Calculated properties

With PBEsol, we obtain for tin on the aluminum site (SnAl) in 2H-aluminum phosphide (25% Sn) a lattice parameter along the a axis of 3.901 Å, a lattice parameter c of 6.712 Å, an average distance from the impurity site to the 4 nearest atoms of 2.616 Å and an atomic volume change ΔΩ/Ω<sub>0</sub> of 7.736 %.